Within ωB97M-V//ωB97X-D3(BJ), a gas-phase ligand-exchange intermediate (reactants TiCl4 + AlH3, products TiHCl3 + AlH2Cl) (singlet, with both the old and the new bonds) (remark: not checked against measurements) is found to have a ΔH(298 K) relative to separated reactants of -72.0 kJ/mol.

Within ωB97M-V//ωB97X-D3(BJ), the gas-phase complex formed between Si(OCH3)3(CH2CH2CH3) and cyclic OSiH2OSiH2OSiH2OSiH2 before they react to yield Si(OCH3)2(CH2CH2CH3)(OSiH2OSiH2OSiH2OSiH2OCH3) (singlet; second reactant: a molecular model of a siloxane ring of four Si; surface modeled: silica) (remark: not checked against measurements) is found to have a ΔH(298 K) relative to separated reactants of -46.9 kJ/mol.

Within PW6B95-D3(BJ)//ωB97X-D3(BJ) (ωB97X-V for some structures), the reactant complex (RC) of the oxidative addition Ni(CO)3(g) + CH3CH2I(g) → Ni(C2H5)I(CO)3(g) (singlet) (remark: not checked against measurements) is found to have a ΔH(298 K) relative to separated reactants of -40.8 kJ/mol.

the reactant complex of the gas-phase ligand exchange SiH(CH3)3 + Al(CH3)3 → Si(CH3)4 + AlH(CH3)2 (singlet) was studied in PBE0-D3(BJ)//ωB97X-D3(BJ) (remark: not checked against measurements), where its ΔH(298 K) relative to separated reactants equals -33.4 kJ/mol.

the reactant complex of the gas-phase reaction MoH2Cp2 + cyclo[OSiH2OSiH2OSiH2OSiH2] → MoH(OSiH2OSiH2OSiH2OSiH3)Cp2 (singlet; second reactant: a molecular model of a siloxane ring of four Si; surface modeled: silica) was studied in PW6B95-D3(BJ)//ωB97X-D3(BJ) (remark: not checked against measurements), where its ΔH(298 K) relative to separated reactants equals -40.0 kJ/mol.

the exit-channel complex of the protolysis Ir(CH2CHCH2)(CO)3(g) + HI(g) → IrI(CO)3(g) + CH3CHCH2(g) (singlet) was studied in PBE0-D3(BJ)//ωB97X-D3(BJ) (remark: not checked against measurements), where its ΔH(298 K) relative to separated reactants equals -131.1 kJ/mol.

Within ωB97M-V//ωB97X-D3(BJ), the prereaction complex for the addition WOCl4(g) + H2O(g) → W(OH)2Cl4(g) (singlet) (remark: not checked against measurements) is found to have a ΔH(298 K) relative to separated reactants of -63.9 kJ/mol.

the reactant complex of the gas-phase abstraction Zn(C2H5)2 + H → Zn(C2H4)(C2H5) + H2 (doublet) was studied in r2SCAN-D4//ωB97X-D3(BJ) (remark: not checked against measurements), where its ΔH(298 K) relative to separated reactants equals -89.3 kJ/mol.

Within ωB97M-V//ωB97X-D3(BJ), an intermediate of the gas-phase silylation Rh(EtCp)(chd) + SiH4 → Rh(SiH3)(chd) + EtCpH (singlet, whose only reacting bonds are the old Rh-C and the new Rh-Si; EtCpH: 1-ethylcyclopentadiene, chd: 1,3-cyclohexadiene) (remark: not checked against measurements) is found to have a ΔH(298 K) relative to separated reactants of -22.3 kJ/mol.

Within PBE0-D3(BJ)//ωB97X-D3(BJ), the product complex of the gas-phase reaction Hf(CH3)2Cp2 + SiH(OSiH3)3 → HfH(CH3)2Cp + Si(OSiH3)3(cyclo[CHCHCHCHCH]) (singlet; second reactant: a molecular model of a hydride; surface modeled: silica) (remark: not checked against measurements) is found to have a ΔH(298 K) relative to separated reactants of 102.6 kJ/mol.

Within r2SCAN-D4//ωB97X-D3(BJ), an intermediate in the oxidative addition reaction Pt(PF3)3 + H2 → PtH2(PF3)3 in the gas phase (singlet, with both the old and the new bonds) (remark: not checked against measurements) is found to have a ΔH(298 K) relative to separated reactants of -4.2 kJ/mol.

Within PW6B95-D3(BJ)//ωB97X-D3(BJ), the reactant complex of the gas-phase oxidative addition Ir(acac) + H2O → IrH(acac)(OH) (singlet; acac: acetylacetonate) (remark: not checked against measurements) is found to have a ΔH(298 K) relative to separated reactants of -104.2 kJ/mol.